DFT results

Task: estimate the PBE0-D3(BJ) on r2SCAN+rVV10 geometries result for one HF molecule in organosilicate glass (SiCOH) with two methyl groups to three Si (modelled as Si27C18O45H54) (at one cell's bottleneck, centred 1.93 Å from the nearest atom of the undisturbed glass, closest contact H to H 2.10 Å) (remark: not checked against measurements; the glass is a bond-switching model; the gas only turns or shifts at the saddle).
Answer: E<sub>TS</sub> − E<sub>gas</sub> for permeation (TS: highest point of the easiest path through the glass, gas: free-gas reference state) -0.15 eV and overall diffusion barrier along the optimal minimum-energy path (MEP) through the glass, referenced to the lowest-energy site 0.30 eV

Task: estimate the PBE0-D3(BJ) on r2SCAN+rVV10 geometries result for one H2O molecule in SiO<sub>2</sub> (amorphous, low density) (at one supercell's bottleneck, ringed by 9 Si and 9 O atoms and centred 2.33 Å from the nearest atom of the empty host, with a closest H–O contact of 1.86 Å) (remark: not checked against measurements; the glass is a bond-switching model).
Answer: E<sub>TS</sub> − E<sub>gas</sub> for permeation (TS: highest point of the easiest path through the glass, gas: free-gas reference state) 0.08 eV and overall diffusion barrier along the optimal minimum-energy path (MEP) through the glass, referenced to the lowest-energy site 0.43 eV

Task: estimate the PBE0-D3(BJ) on r2SCAN+rVV10 geometries result for one NH3 molecule in phosphosilicate glass with one P to eight Si (modelled as Si32P4O74) (at one cell's bottleneck, in a ring of 7 Si and 7 O atoms, centred 2.44 Å from the nearest atom of the undisturbed glass, closest contact H to O 2.03 Å) (remark: not checked against measurements; the glass is a bond-switching model).
Answer: E<sub>TS</sub> − E<sub>gas</sub> for permeation (TS: highest point of the easiest path through the glass, gas: free-gas reference state) 0.17 eV and overall diffusion barrier along the optimal minimum-energy path (MEP) through the glass, referenced to the lowest-energy site 0.95 eV

Task: estimate the r2SCAN+rVV10 result for one triplet O2 molecule in BPSG with an atomic ratio B:P:Si = 3:2:14 (modeled as Si<sub>28</sub>B<sub>6</sub>P<sub>4</sub>O<sub>75</sub>) (at one cell's bottleneck, in a ring of 9 Si, 2 B and 11 O atoms, centred 2.05 Å from the nearest atom of the undisturbed glass, closest contact O to B 2.48 Å) (remark: not checked against measurements; the glass is a bond-switching model; the search can miss sites where the gas takes an electron or reacts).
Answer: E<sub>TS</sub> − E<sub>gas</sub> for permeation (TS: highest point of the easiest path through the glass, gas: free-gas reference state) 0.69 eV, overall diffusion barrier along the optimal minimum-energy path (MEP) through the glass, referenced to the lowest-energy site 1.02 eV and ZPE-corrected minus uncorrected permeation barrier 0.05 eV

Q: What does PBE0-D3(BJ) on r2SCAN+rVV10 geometries give for one HF molecule in hydrogenated amorphous carbon with 36 atomic percent hydrogen (simulated as C<sub>96</sub>H<sub>54</sub>) (remark: not checked against measurements; the glass is a bond-switching model)?
A: The median activation energy of permeability for 5 model cells (peak of the lowest-barrier path across the glass, gas-phase reference) is 0.75 eV and the median diffusion barrier over 5 cells (highest point on the lowest-barrier path through the glass, relative to the lowest-energy site) is 1.12 eV.

Q: What does rev-vdW-DF2 on r2SCAN+rVV10 geometries give for one Cl2 molecule in 7 at.% F-doped silica glass (SiOF) modeled as Si<sub>36</sub>F<sub>8</sub>O<sub>68</sub> (bottleneck in one glass cell, ring composition 12 Si + 12 O, center-to-nearest-atom distance 2.47 Å in the unperturbed host, shortest contact r(Cl···F) = 2.77 Å) (remark: not checked against measurements; the glass is a bond-switching model)?
A: The E<sub>TS</sub> − E<sub>gas</sub> for permeation (TS: highest point of the easiest path through the glass, gas: free-gas reference state) is 0.57 eV and the overall diffusion barrier along the optimal minimum-energy path (MEP) through the glass, referenced to the lowest-energy site is 1.10 eV.

Q: What does r2SCAN on r2SCAN+rVV10 geometries give for one Kr atom in a-SiO<sub>2</sub> with OH:Si = 1:6 (Si<sub>36</sub>O<sub>75</sub>H<sub>6</sub> cell) (at one supercell's bottleneck, ringed by 9 Si and 9 O atoms and centred 2.09 Å from the nearest atom of the empty host, with a closest Kr–O contact of 2.74 Å) (remark: not checked against measurements; the glass is a bond-switching model)?
A: The E<sub>TS</sub> − E<sub>gas</sub> for permeation (TS: highest point of the easiest path through the glass, gas: free-gas reference state) is 2.11 eV and the overall diffusion barrier along the optimal minimum-energy path (MEP) through the glass, referenced to the lowest-energy site is 2.07 eV.

Q: What does r2SCAN on r2SCAN+rVV10 geometries give for one Kr atom in OSG network (SiCOH) of composition Si<sub>30</sub>C<sub>10</sub>O<sub>55</sub>H<sub>30</sub> with a third as many CH3 groups as silicon atoms (at one supercell's bottleneck, with a closest Kr–H contact of 2.66 Å and its centre 1.07 Å from the nearest atom of the empty host) (remark: not checked against measurements; the glass is a bond-switching model)?
A: The E<sub>TS</sub> − E<sub>gas</sub> for permeation (TS: highest point of the easiest path through the glass, gas: free-gas reference state) is 0.73 eV and the overall diffusion barrier along the optimal minimum-energy path (MEP) through the glass, referenced to the lowest-energy site is 0.77 eV.

Task: estimate the r2SCAN+rVV10 result for one CO molecule in Si<sub>32</sub>C<sub>16</sub>O<sub>48</sub>H<sub>32</sub> supercell representing OSG (SiCOH) with one CH<sub>2</sub> bridge per three oxygen bridges (remark: not checked against measurements; the glass is a bond-switching model; in some cells the top is approximate, as no saddle converged).
Answer: median activation energy of permeability for 5 model cells (peak of the lowest-barrier path across the glass, gas-phase reference) 0.48 eV, zero-point-corrected permeation barrier (maximum along the most favorable pathway through the glass, referenced to the isolated gas-phase species, median of 5 simulation cells) 0.52 eV, median diffusion barrier over 5 cells (highest point on the lowest-barrier path through the glass, relative to the lowest-energy site) 0.77 eV and diffusion barrier height ΔE‡ + ΔZPE (highest point of the easiest path through the glass minus the lowest site, median of 5 cells) 0.79 eV